Calculated properties

With DD-PBE0 on HSE06 geometries, we obtain for W incorporated on the Si sublattice in zincblende Si0.5Ge0.5 (an ordered alloy, charge 0, spin 1, about Td symmetry, nucleus: Si with 4 Ge at 2.40 Å, 3.95 Å from the atom with the most spin, mean of 12 alike) (remark: the isotropic part lacks core polarization) a ²⁹Si a_iso of -18.9 MHz and an anisotropic HF interaction constant b for ²⁹Si (defined by A∥ = a + 2b) of -1.06 MHz. With DFT-HSE06, we obtain for an interstitial Rh atom in 4H-SiC (4H polytype, charge +2, spin 1/2, about Cs symmetry, nucleus: Si with 4 C at 1.87 to 1.90 Å, 4.02 Å from the atom with the most spin, mean of 2 alike) (remark: the isotropic part lacks core polarization) a ²⁹Si a_iso of -11.5 MHz and an anisotropic HF interaction constant b for ²⁹Si (defined by A∥ = a + 2b) of -1.49 MHz. Calculations on Si incorporated on the Hf sublattice neighboring an interstitial H atom in ordered Hf0.5Zr0.5O2 in Pc (polar orthorhombic phase, Hf and Zr in alternate (001) planes, charge 0, spin 1/2, about C1 symmetry, nucleus: Si with 3 O at 1.64 to 1.66 Å, part of the defect and with the most spin) with DD-PBE0 on HSE06 geometries (remark: this charge is never the stable one; the isotropic part lacks core polarization) yield a ²⁹Si a_iso of -1077 MHz and an anisotropic HF interaction constant b for ²⁹Si (defined by A∥ = a + 2b) of -55.8 MHz. Calculations on La incorporated on the Hf sublattice neighboring an O vacancy in hafnon (HfSiO4) (charge +2, spin 1/2, about C1 symmetry, nucleus: Si with 4 O at 1.61 to 1.65 Å, 2.88 Å from the atom with the most spin) with DD-PBE0 on HSE06 geometries (remark: the defect's images may have set the spin's place; the isotropic part lacks core polarization) yield a ²⁹Si a_iso of 11.6 MHz and an anisotropic HF interaction constant b for ²⁹Si (defined by A∥ = a + 2b) of -0.52 MHz. With PBEsol on HSE06 geometries, we obtain for B incorporated on the Si sublattice neighboring an O antisite on the N site in sinoite (Si2N2O) (charge -1, spin 1/2, about C1 symmetry, nucleus: Si with 1 O at 1.61 Å and 3 N at 1.73 to 1.74 Å, 2.74 Å from the atom with the most spin) (remark: this charge is never the stable one; the isotropic part lacks core polarization) a ²⁹Si a_iso of -22.6 MHz and an anisotropic HF interaction constant b for ²⁹Si (defined by A∥ = a + 2b) of -0.91 MHz. Calculations on Au on Si's site next to Sn on Si's site in diamond cubic Si in Fd-3m (charge +1, spin 1, about C3v symmetry, nucleus: Si with 4 Si at 2.35 to 2.36 Å, 7.72 Å from the atom with the most spin, mean of 6 alike) with r2SCAN on HSE06 geometries (remark: the ground state is unsure; the isotropic part lacks core polarization) yield a ²⁹Si a_iso of -3.54 MHz and an anisotropic HF interaction constant b for ²⁹Si (defined by A∥ = a + 2b) of -1.07 MHz. With r2SCAN on HSE06 geometries, we obtain for C incorporated on the Si sublattice neighboring Ti incorporated on the Si sublattice in beta-Si3N4 in P6_3/m (charge -1, spin 1/2, about Cs symmetry, nucleus: Si with 4 N at 1.71 to 1.73 Å, 3.15 Å from the atom with the most spin) (remark: the isotropic part lacks core polarization) a ²⁹Si a_iso of -8.94 MHz and an anisotropic HF interaction constant b for ²⁹Si (defined by A∥ = a + 2b) of -0.81 MHz. Calculations on Si incorporated on the Hf sublattice neighboring Si incorporated on the Hf sublattice in monoclinic HfO2 in P2_1/c (charge -1, spin 1/2, about C1 symmetry, nucleus: Si with 3 O at 1.67 to 1.70 Å, part of the defect and with the most spin) with r2SCAN on HSE06 geometries (remark: this charge is never the stable one; the isotropic part lacks core polarization) yield a ²⁹Si a_iso of -1647 MHz and an anisotropic HF interaction constant b for ²⁹Si (defined by A∥ = a + 2b) of -58.7 MHz. With DD-PBE0 on HSE06 geometries, we obtain for Al incorporated on the Si sublattice neighboring an interstitial H atom in zircon (ZrSiO4) (charge +1, spin 1/2, about C1 symmetry, nucleus: Si with 4 O at 1.62 to 1.63 Å, 3.44 Å from the atom with the most spin) (remark: the isotropic part lacks core polarization) a ²⁹Si a_iso of 2.21 MHz and an anisotropic HF interaction constant b for ²⁹Si (defined by A∥ = a + 2b) of -0.36 MHz. Calculations on Si incorporated on the La sublattice neighboring Y incorporated on the La sublattice in hexagonal La2O3 (charge 0, spin 1/2, about Cs symmetry, nucleus: Si with 4 O at 1.64 to 1.68 Å, 1 Y at 3.19 Å and 2 La at 3.24 Å, part of the defect, 3.19 Å from the atom with the most spin) with DD-PBE0 on HSE06 geometries (remark: this charge is never the stable one; the isotropic part lacks core polarization) yield a ²⁹Si a_iso of -16.9 MHz and an anisotropic HF interaction constant b for ²⁹Si (defined by A∥ = a + 2b) of -0.37 MHz. Calculations on Si incorporated on the Al sublattice neighboring a N vacancy in wurtzite AlN in P6_3mc (charge -3, spin 1/2, about Cs symmetry, nucleus: Si with 3 Al at 2.32 to 2.35 Å and 2 N at 2.65 to 2.66 Å, part of the defect and with the most spin) with PBEsol on HSE06 geometries (remark: the isotropic part lacks core polarization) yield a ²⁹Si a_iso of -831 MHz and an anisotropic HF interaction constant b for ²⁹Si (defined by A∥ = a + 2b) of -28.1 MHz.